Simulation summary

La2RuGaSb (space group P4/mmm, #123)
functional: r2SCAN
crystallographic density Dx: 6.720 g/cm3
mean nearest-neighbour distance: 2.767 Å
a: 5.420 Å
lattice constant c: 4.798 Å
Ru-site bond length averaged over the 2 nearest neighbours: 2.399 Å